- pristine (001) facet of m-HfO2, surface Hf atom (bonded to 4 O, and to O of the adsorbate; 0.8 Å below the adsorbate-free surface's top heavy atom) beside intact adsorbed HCOOH, coverage 0.95 per nm²: HSE06 ΔSCF on r2SCAN+rVV10 geometries (remark: its lab check passed, but had no case like this; the surface is metastable, as it has a lower form; its calibration, in a metal, may not carry over; at best metastable, as a reacted form is lower; a bond of the surface opens; less sure for a transition metal in a compound) Hf 4f7/2 core ionization energy (relative to the vacuum level of the surface with no adsorbate, calibrated using one experimental peak) 21.95 eV